DFT results

RhPtCu₂ (P4/mmm), neutral platinum monovacancy, 32-atom cell by BEEF-vdW => electronic DOS in a window of about ±0.4 eV centered on the Fermi energy 1.331 states/eV per atom
Cs₂PoAt₆ (Fm3̄m), (111) face, 20.7 Å film by TASK => ionization potential 5.67 eV
ZrHf2Ta2Co (I-4m2) by GAM => magnetic moment 0.11 μ_B/atom
CoAg (P6̄m2), cadmium replacing silver (next to 9 Ag and 3 Co), 1 in 27 by r2SCAN meta-GGA (remark: doubtful: the cells may differ in a second way, such as a distortion that only some of them made, so their differences needn't come from the stated change) => electronic DOS in a window of about ±0.4 eV centered on the Fermi energy 0.594 states/eV per atom, spin polarisation near the Fermi level -56.48 %, total spin magnetic moment of the cell 51.96 μB, largest local magnetic moment (spin contribution) 2.117 μB
Sc₂SbSe (P6̄m2) by r2SCAN meta-GGA => length of lattice vector a 4.009 Å, c 6.728 Å, density ρ 5.154 g cm⁻³, average nearest-neighbor distance ⟨d_NN⟩ 2.848 Å, minimum distance between any two atoms 2.834 Å
Sn₃Ge₃Se₅Te (P3m1), neutral tin monovacancy (site 1 of 3), 36-atom cell by BLYP => calculated largest spacing between adjacent energy levels near the Fermi level 0.342 eV, calculated energy of the lowest unoccupied state relative to the highest occupied state 0.000 eV
ZrTi₂Sn₂S₁₀ (P3m1) by r2SCAN+rVV10 => calculated largest spacing between adjacent energy levels near the Fermi level 0.684 eV, calculated energy of the lowest unoccupied state relative to the highest occupied state 0.684 eV
AgCuGeSe₃ (Cc), (010) face, 12.1 Å film by r2SCAN+D3(BJ) => calculated bandgap energy 0.35 eV
ordered Mg₀.₇₅Hg₀.₂₅Te (P4̄3m), antimony replacing tellurium, 1 in 16 by AM05 => calculated largest spacing between adjacent energy levels near the Fermi level 1.278 eV, calculated energy of the lowest unoccupied state relative to the highest occupied state 0.000 eV
ordered Sc₀.₂In₀.₄Al₀.₂Ga₀.₂N (Cm) by r2SCAN+SOC => V/N 13.3 Å3/atom
yttrium orthoniobate (YNbO₄) (P2/c), (010) face, 16.2 Å film by EV93 => ionization potential 6.56 eV
LiCa4B3N6 (Im-3m), Sb substituting for Ca, 12.5% Sb by DFT-LDA (remark: doubtful) => total spin magnetic moment of the cell 0.065 μB, largest local magnetic moment (spin contribution) 0.006 μB
Rh₈In (I4/mmm), (110) face, 11.5 Å film by MVS => E_vac − E_F 4.86 eV
BeHgS₂ (R3m), (112̄0) face, 7.5 Å film by DFT-LDA (remark: doubtful: it includes the strain energy of another functional's geometry) => surface formation energy 0.42 J/m2
Sr₄Ag (I4/m), (001) face, 8.1 Å film by HSE12s => calculated bandgap energy 0.00 eV
NiCo2Ge2 (Pmma), Ga substituting for Co (10-fold site), 1 in 12 by r2SCAN meta-GGA (remark: doubtful: it includes the strain energy of another functional's geometry) => substitutional energy 0.78 eV
Ta₂VO₆ (C2/m), (010) face, 3.7 Å film by DFT (PBEsol) => ionization potential 3.83 eV
PdAgZnIn (F-43m), (110) surface, 4.5 Å film by r2SCAN meta-GGA => E_vac − E_F 4.20 eV
magnesium monoxide (MgO), calcium replacing magnesium, 1 in 27 by HSE06 hybrid DFT => length of lattice vector a 4.227 Å, average distance from the impurity site to the 6 nearest atoms 2.219 Å, relative change in mean atomic volume 1.965 %
SrAu2SnS4 (I222), (010) surface, 19.0 Å film by r2SCAN-L (remark: doubtful: it includes the strain energy of another functional's geometry) => surface formation energy 0.37 J/m2
Sr₅Ca (P4/mmm), (101) face, 13.2 Å film by HSE06 hybrid DFT (remark: doubtful: it includes the strain energy of another functional's geometry) => surface formation energy 0.37 J/m2
SrPbSe₂ (P4/mmm), indium replacing lead, 1 in 8 by HSE06 hybrid DFT => calculated energy of the lowest unoccupied state relative to the highest occupied state 0.000 eV
MgTiAuAg (F4̄3m), copper replacing silver, 1 in 8 by r2SCAN meta-GGA => electronic DOS in a window of about ±0.4 eV centered on the Fermi energy 0.570 states/eV per atom
Au₁₃Cu₂ (P1̄) by HSE06 hybrid DFT => calculated bandgap energy 0.00 eV